Nb_Pt at the (111) CTB in cubic Pt (space group Fm-3m, cubic) was studied in r²SCAN, where its niobium Bader net charge at the nearest site to the fault plane equals 1.77 e, its nearest-neighbor distance of Nb on the site nearest the fault plane equals 2.754 Å, its net atomic charge of Nb from Bader analysis, far from the fault equals 1.78 e, its nearest-neighbor distance of Nb far from the fault equals 2.749 Å and its V_rel (far from the fault) equals 1.5 Å3.

Within r²SCAN, a single additional Nb atom in cubic TiC (space group Fm-3m, cubic) (kick-out configuration on an Ti site) is found to have a Bader charge on Nb of 1.96 e, a Nb site moment, m(Nb) of 0 μB, a relaxation volume of 25.2 Å3 and a shortest Nb-C interatomic distance of 2.15 Å.